First-principles data

Crystal & Space group & Functional & Result \\
\hline
Ba1 Cu1 S3 Sc1 & No. 63 & r²SCAN, of the electrons alone, at long wavelengths & birefringence 0.275; refractive index 2.622 \\
Mo2 Nb7 & No. 71 & r²SCAN & spread of the superconducting gap over the Fermi surface in r2SCAN, with any correction for spin-orbit coupling 43 %; London penetration depth without defects in r2SCAN, with any correction for spin-orbit coupling 42 nm; coherence length without defects in r2SCAN, with any correction for spin-orbit coupling 27 nm; product of λ and the phonons' mean square energy in r2SCAN, with any correction for spin-orbit coupling 327 meV²; logarithmic mean energy of the phonons that couple in r2SCAN, with any correction for spin-orbit coupling 11.4 meV; thermodynamic critical field at 0 K 210 mT \\
I7 Nb3 Te1 & No. 160 & HSE & calculated band gap 1.23 eV \\
(1 0 0) Ca1 N2 Ti1 surface & No. 129 & r²SCAN+rVV10 & surface energy 1.45 J/m2 \\
C5 Ga4 Ta2 & No. 166 & r²SCAN & formation energy 0.10 eV/atom \\
Ca4 O6 Pd1 & No. 167 & HSE & calculated least direct gap 3.60 eV \\
(1 0 0) trirutile ZnTa$_2$O$_6$ surface & - & r²SCAN & surface energy 1.10 J/m2 \\
Ba1 Cu8 Mg2 O26 V6 & No. 6 & r²SCAN+U & volume 12.3 Å³/atom \\
BaAg2Zn3 & Cmcm & r²SCAN & phonon-limited resistivity at 300 K along the best direction in r2SCAN 33.12 μΩ cm \\
Mn1 Si1 Sm1 & No. 129 & r²SCAN & volume 20.3 Å³/atom \\
Ag3 Ga1 Sc4 & No. 123 & Meep, on r²SCAN & wire-grid extinction ratio at 248 nm 28.5 dB; wire-grid transmittance at 248 nm 44 % \\
Si1 V2 & No. 62 & r²SCAN & ratio of the second-greatest to the greatest of the three principal plasma energies 0.84; share of sunlight that a flat surface absorbs 42 %; transmittance of daylight through a film 10 nm thick 19 %; plasmonic quality −ε1/ε2 at 633 nm 0.00; reflectance at 633 nm 57 %; contrast of the reflectance between polarisations at 633 nm 0 points \\